{"compound": "Cu4ZrS4", "space_group": "No. 121", "method": "r2SCAN meta-GGA", "maximum squared thickness-shear coupling factor [%]": 0.3, "largest thin-film piezoelectric coefficient e_31,f [C m⁻²]": 0.15, "energy-harvesting figure of merit FOM_max [GPa]": 0.29}
{"compound": "BaAl(BO3)F2", "space_group": "No. 190", "method": "r2SCAN meta-GGA", "maximum squared thickness-shear coupling factor [%]": 0.5, "largest thin-film piezoelectric coefficient e_31,f [C m⁻²]": 0.20, "energy-harvesting figure of merit FOM_max [GPa]": 0.5}